First-principles data

Crystal	Symmetry	System	Theory	Substitution energy E_sub [eV]
Sc5SiS5	C2/m	Lu substituting for Sc (site 1 of 3), 1 in 20	PET-MAD-S 1.6 (machine-learned potential)	-0.2
orthorhombic PdHgRh2O6	Cmmm	Cl on the O site (2-fold site), 1 in 18	hybrid DFT (HSE06)	1.0